DFT results

crystal & case & functional & remark & result \\
\hline
SiO$_{2}$/Si(001) stack under +1.5% biaxial strain (tensile) & Si atom (bonded to 1 H at 1.68 Å and 4 Si at 2.35 to 2.51 Å; bonded to the added H; 7.8 Å into the Si from the other interface) at interstitial H (charge -1; 8.8 Å into the Si from the interface) in a stack & PBEsol ΔSCF on HSE06 geometries & atoms' shifts narrowly missed their lab check; one small model of the interface; the frozen core made Si's shifts 12% too large in test molecules & core-level Si 2p binding-energy shift (relative to the mean line inside the Si without the defect) -0.43 eV; initial-state part of the Si 2p shift (relative to the mean line inside the Si without the defect) -0.45 eV; final-state (screening) part of the Si 2p shift (relative to the mean line inside the Si without the defect) 0.02 eV \\
SiO$_{2}$/4H-SiC(11$\bar{2}$0) interface & Si atom (bonded to 3 C at 1.88 Å and 1 Si at 2.15 Å; bonded to the added Si; 6.8 Å into the 4H-SiC from the interface) at Si on C's site (charge 0; 6.8 Å into the 4H-SiC from the interface) in a stack & PBEsol ΔSCF on HSE06 geometries & atoms' shifts narrowly missed their lab check; one small model of the interface; the frozen core made Si's shifts 12% too large in test molecules & core-level Si 2p binding-energy shift (relative to the mean line inside the 4H-SiC without the defect) -0.63 eV; initial-state part of the Si 2p shift (relative to the mean line inside the 4H-SiC without the defect) -0.46 eV; final-state (screening) part of the Si 2p shift (relative to the mean line inside the 4H-SiC without the defect) -0.17 eV \\